According to HSE06 hybrid DFT, H interstitial near the Si(111) interface with SiO₂ (interface 2, 9.0 Å on the Si side, 2 Si coordination for charge +1, 1 Si coordination for charge -1, E_F = E_V of Si, μ referenced to H₂ molecules) (remark: one site in one model; not checked against measurements) has a formation energy (charge +1) of 0.85 eV, a formation energy (charge 0) of 1.78 eV and a formation energy (charge -1) of 2.47 eV.
At the r2SCAN+rVV10 level, the band of the rock of CH2 bonded to C and N (mixed with the rock of CH3 bonded to C; the lower in wavenumber of 2 such; 2 modes per cell) at the reacting site before the step O-H* + O-SiH2(NEt2)* → (O)2SiH2* + HNEt2 (earlier: SiH2(NEt2)2 binds at O-H and loses NEt2 as HNEt2) on InGaZnO₄ (amorphous, surface OH: 6.9 nm⁻²) (cell area 1.2 nm²) (remark: one small patch, and a learned potential made the glass) shows a share of the named motion in the band of 48 %.
According to HSE06 ΔSCF, a Zn atom (bonded to 3 O at 1.84 to 1.99 Å; 4.0 Å from the defect's centre; 0.4 Å into the amorphous InGaZnO4 from the interface) at N on O's site with added H (charge +5; spin moment 1 μB; 3.7 Å into the amorphous InGaZnO4 from the interface) in a stack of non-crystalline Al₂O₃ layer over a non-crystalline InGaZnO₄ underlayer (remark: atoms' shifts narrowly missed their lab check; one small model of the interface; the mean of any spin-split line; includes a wider rearrangement of the stack; an unsure alignment; atoms move off their sites) has a core-level Zn 2p binding-energy shift (relative to the same atom without the defect) of 2.15 eV.
At the rev-vdW-DF2 level, the band of the rock of CH3 bonded to Si (mixed with the antisymmetric Si-C stretch of CH3 bonded to Si; the 2nd highest in wavenumber of 3 such; 2 modes per cell) at the reacting site before the step O-SiMe3* + AlMe3 → O-AlMe2* + SiMe4 (earlier: SiMe3(NMe2) binds at O-H and loses NMe2 as HNMe2) on SiO₂(101) (α-cristobalite, 4.9 single silanols/nm²) (cell area 1.6 nm²) (remark: such values missed their lab check in r2SCAN+rVV10) shows a harmonic wavenumber (intensity-weighted mean) of 748 cm-1.